## Ca4P2O (I4/mmm)
r2SCAN+rVV10 results
volume: 21.4 A^3/atom